[r2SCAN+U and HSE06] SnV3O8 (space group Cm, No. 8) (remark: signs depend on the cell's orientation): d31 = -0.4 pC/N, d32 = -1.6 pC/N, d33 = -2.0 pC/N, d35 = 0.5 pC/N
[r²SCAN] BN (space group F-43m) (remark: signs depend on the cell's orientation): d14 = -2.1 pC/N
[r²SCAN] Cu3NbSe2S2 (space group Cmm2, No. 35) (remark: signs depend on the cell's orientation): d15 = 4.5 pC/N, d24 = -6.4 pC/N, d31 = 1.9 pC/N, d32 = -2.8 pC/N, d33 = 0.1 pC/N
[r²SCAN] AlTaO4 (aluminium tantalate) (space group Pnc2, No. 30) (remark: signs depend on the cell's orientation): d15 = -12.9 pC/N, d24 = 16.3 pC/N, d31 = -1.9 pC/N, d32 = 3.0 pC/N, d33 = -3.2 pC/N
[r²SCAN] monoclinic Cu2SiS3 (remark: signs depend on the cell's orientation): d31 = -0.4 pC/N, d32 = 0.4 pC/N, d33 = -0.8 pC/N, d35 = -0.8 pC/N
[r²SCAN] Y6ZnSi2S14 (space group P3, No. 143) (remark: signs depend on the cell's orientation): d11 = -0.4 pC/N, d14 = 1.1 pC/N, d15 = 4.9 pC/N, d22 = 0.0 pC/N, d31 = 25.4 pC/N, d33 = -65.1 pC/N
[r²SCAN] Sr6Y2Al4O15 (space group C2, No. 5) (remark: signs depend on the cell's orientation): d14 = -3.4 pC/N, d16 = 6.7 pC/N, d21 = 2.2 pC/N, d22 = 2.3 pC/N, d23 = -1.9 pC/N, d25 = 1.6 pC/N
[r²SCAN] YHSe (space group P-6m2, No. 187) (remark: signs depend on the cell's orientation): d22 = 2.3 pC/N